{"compound": "an O vacancy near the interface of SiO2 on 4H-SiC(11-20)", "system": "1.7 Å into the amorphous SiO2 from interface 2, at a site bonded to 2 Si", "method": "TASK", "remark": "one site in one model; one charge is only metastable; the carrier is trapped on other atoms nearby; the defect moves or rebonds away from this site; the same calculation in HSE06 missed its lab check", "(-1/-2) charge transition level above the VBM of 4H-SiC [eV]": 3.56}
{"compound": "interstitial hydrogen near the 4H-SiC(0001)/Al2O3 interface", "system": "4.9 Å into the amorphous Al2O3 from interface 1, the Si face, (0001), of 4H-SiC against Al2O3, bonded to 1 O at charge +1, bonded to 2 Al at charge -1", "method": "r2SCAN", "remark": "one site in one model; its depth differs with its charge; the same calculation in HSE06 missed its lab check", "(+1/-1) charge transition level above the VBM of 4H-SiC [eV]": 1.50}